Calculated properties

clean m-HfO2(-111), Hf atom (bonded to 3 N and 5 C, and to 2 O of the surface) of intact adsorbed HfCp(NMe2)3, coverage 0.76 per nm² / PBEsol ΔSCF on r2SCAN+rVV10 geometries (remark: its lab check passed, but had no case like this; less sure for a transition metal in a compound) / ΔEB(Hf 4f7/2) relative to the substrate line: -0.39 eV